First-principles data

intermetallic LaNiIn4 (Cmcm), (112) surface, no spin / r²SCAN / WF 3.95 eV
chalcopyrite silver aluminum ditelluride / r2SCAN+rVV10 / ΔE (α-NaFeO2 type − this phase) 123 meV atom⁻¹
Ti2TaSi2 (titanium tantalum silicide) (P4/mbm) / r²SCAN / shear modulus 117 GPa / Young's modulus of elasticity 287 GPa
TaVO4 (tantalum vanadium oxide) (I41md) / HSE / calculated minimum vertical gap between the valence and conduction bands 2.81 eV